DFT results

We ran hybrid DFT (HSE06) on rhombohedral BeNiF6 (space group R-3) and found that its computed least direct gap is 3.71 eV.
We ran DFT-PBE on the orthorhombic KLa5In2N2 (001) surface (space group Pmma) and found that its surface energy is 0.26 J/m2.